MgPb (Pmma, #51), -1.5% isotropic strain within the (001) plane
functional: EAM (force field)
remark: doubtful: it relaxed to a cell whose proportions differ from the given one's by over 8%; without LO-TO splitting
highest Γ-point phonon frequency: 204 cm⁻¹

B1 hafnium monocarbide
functional: DFT-r2SCAN
remark: without LO-TO splitting
highest Γ-point phonon frequency: 423 cm⁻¹

CuPt-ordered InP0.5As0.5
functional: GFN1-xTB (tight binding)
remark: without LO-TO splitting
highest Γ-point phonon frequency: 326 cm⁻¹

Rb2FCl (P4/mmm)
functional: PET-MAD-S 1.6 (machine-learned potential)
remark: without LO-TO splitting
highest Γ-point phonon frequency: 183 cm⁻¹